Calculated properties

compound & symmetry & system & theory & remark & result \\
\hline
MgCp2 adsorbed on β-Si3N4(0001) with 6.0 NH2 and 6.0 NH per nm² & - & 0.67 intact molecules per nm² & ωB97M-V//r2SCAN+rVV10 & not checked against measurements; partly dissociated, with a bond stretched by over 18% & adsorption energy (negative if bound) -0.81 eV \\
wurtzite ZnO & P63mc & Hf on Zn's site & DD-RSH-CAM & - & distance from the Hf atom to its nearest neighbour, O (charge +2) 1.95 Å; displacement of the Hf atom from the lattice site (charge +2) 0.05 Å \\
α-quartz SiO2 & P3221 & Pd on Si's site, net spin 1 μB at charge +1 and 2 μB at charge 0 & r2SCAN & the spin is unsure; a lower state was found; from an extrapolated curve; such values missed their lab check & relaxation energy (charge +1, from the geometry of charge 0) 0.80 eV; Huang Rhys factor (charge +1, from the geometry of charge 0) 27 \\
IF$_6$⁺ → IF$_5$⁺ + F (gas phase) & - & - & ωB97M-V//ωB97X-D3(BJ) & not checked against measurements; unsure, as CCSD(T) disagrees & dissociation energy at 0 K 3.20 eV \\